YZr2Al (No. 123), at the lattice parameters of ScZr2Al; HSE06; minimum optical phonon frequency ω_min at the Γ point (imaginary modes negative): 151.8 cm-1
RuCu3Al4 (No. 123); OFR2; formation energy: -0.35 eV per atom
BaCdOPo (No. 186); r2SCAN; theoretical E_g (direct): 1.215 eV
VZn3 (No. 194); PBEsol; D(E) averaged from about 0.2 eV below to about 0.2 eV above E_F: 0.571 states/eV per atom; Hill shear modulus: 60.51 GPa; aggregate Young's modulus Y (VRH): 156.7 GPa; C11: 224.5 GPa; C12: 92.80 GPa; C13: 72.51 GPa
La2PtZn (No. 38); PBEsol; VRH Poisson's ratio: 0.389; polycrystalline P-wave velocity: 3.020 km s⁻¹; polycrystalline transverse sound velocity: 1.289 km s⁻¹; elastic-constant Debye temperature T_D: 148.0 K
rock-salt titanium(III) nitride (No. 225), (001) biaxial strain, ε_∥ = +1.5%, ε_⊥ = 0; PBEsol; resistivity ρ at 300 K: 16.7 micro-ohm cm; vs observed: unstrained TiN (face-centred cubic, Fm-3m): resistivity 21.7 μΩ cm
WRuCo2 (P4/mmm); r2SCAN; minimum optical phonon frequency ω_min at the Γ point (imaginary modes negative): 131.1 cm-1
Zr2CrZn3 (No. 166); PBEsol; polycrystalline transverse sound velocity: 2.764 km s⁻¹; elastic-constant Debye temperature T_D: 365.0 K
YPdAu4 (No. 160); HSE06 (remark: without LO-TO splitting); highest phonon wavenumber at q = 0 (without LO–TO splitting): 248 cm-1
ordered AgScS1.5Se0.5 (No. 5), biaxial ε_∥ = -1%, (001) plane; PBEsol; strain energy: 0.628 meV atom⁻¹; mean in-plane stress (negative in compression): -0.417 GPa
Sr2InRh3O8 (R3m); HSE06; theoretical band-gap energy: 3.03 eV
ordered Sc0.25In0.25Al0.5N (No. 115), biaxial ε_∥ = +2.4%, (100) plane; r2SCAN; strain energy: 15.38 meV atom⁻¹; mean in-plane stress (negative in compression): 8.149 GPa
In5Ga2N5As2 (No. 160), at 3 GPa; r2SCAN; mean atomic volume: 16.9 Å3/atom
Hf4CuGeN2 (No. 187); HSE06; D(E) averaged from about 0.2 eV below to about 0.2 eV above E_F: 0.269 states/eV per atom
Cs2NbO3F (No. 107); r2SCAN; harmonic mean of the directional hole effective masses: 1.689 m₀
RhPdO2 (R-3m); PET-OMAD-S (machine-learned potential); mean atomic volume: 11.8 Å3/atom
Hf2MnRh (No. 123), -1.6% [110] uniaxial strain; r2SCAN; unit-cell parameter a: 3.178 Å; cell length c: 6.411 Å; mass density: 13.21 g/cm^3; average distance from each atom to its closest neighbor: 2.716 Å; shortest Mn–neighbor distance in the first coordination shell: 2.693 Å; maximum distance from Mn to its first-shell neighbors: 2.737 Å
YAl (Pm-3m); r2SCAN; unit-cell parameter a: 3.603 Å; mass density: 4.115 g/cm^3; average distance from each atom to its closest neighbor: 3.120 Å; average distance d_avg from Y to the 8 nearest atoms: 3.120 Å; vs observed: a = 3.754 Å (CsCl type, 298 K); YAl (Cmcm): density 3.921 g/cm³ (X-ray density)
Re3SnGe2 (P6/mmm); PBEsol+SOC (remark: doubtful); D(E) averaged from about 0.2 eV below to about 0.2 eV above E_F: 0.888 states/eV per atom
Zr3Pt6Fe2Co (No. 12); r2SCAN; theoretical band-gap energy: 0.00 eV
MgYPt4 (No. 216); LDA; mean atomic volume: 17.3 Å3/atom
InGa2P2Sb (No. 8); PET-OMat-S (machine-learned potential); formation energy: -0.18 eV per atom
ordered Mg1.5Zn0.5SiO4 (No. 166); v2-sregTM; electron band mass: 0.37 m₀
BaSrBiF (No. 129); HSEsol; theoretical E_g (direct): 1.303 eV
HgInPSe (No. 160); LDA; mean atomic volume: 26.1 Å3/atom
La2PdZnAs2O2 (P-4m2); HSE06; minimum optical phonon frequency ω_min at the Γ point (imaginary modes negative): 59.45 cm-1
NaTlS (No. 156); PBEsol+D3(BJ); harmonic mean of the directional hole effective masses: 0.657 m₀; Hill shear modulus: 11.12 GPa; aggregate Young's modulus Y (VRH): 29.22 GPa; C11: 42.74 GPa; C12: 16.72 GPa
cubic antiperovskite Ca3GeO; rev-vdW-DF2; formation energy: -1.71 eV per atom
Pt8NiAu (No. 83); PBEsol+SOC; D(E) averaged from about 0.4 eV below to about 0.4 eV above E_F: 1.417 states/eV per atom; maximum spin magnetic moment on a single atom: 0.005 Bohr magnetons
BaSrBeAs2 (Cm); WC (remark: doubtful: it includes the strain energy of another functional's geometry); energy of mixing ΔE_mix (reference states: Sr2BeAs2 and Ba2BeAs2, both in space group Cmc21): 9.429 meV atom⁻¹
cubic gallium(III) antimonide, [110]–[001] shear strain: +1.5%; r2SCAN; average distance from each atom to its closest neighbor: 2.648 Å; shortest Sb–neighbor distance in the first coordination shell: 2.648 Å; maximum distance from Sb to its first-shell neighbors: 2.664 Å
CsMgAuS2 (Cmme); PET-OMat-S (machine-learned potential); Hill shear modulus: 7.56 GPa; aggregate Young's modulus Y (VRH): 20.06 GPa; VRH Poisson's ratio: 0.326; polycrystalline P-wave velocity: 2.449 km s⁻¹; polycrystalline transverse sound velocity: 1.243 km s⁻¹; elastic-constant Debye temperature T_D: 136.0 K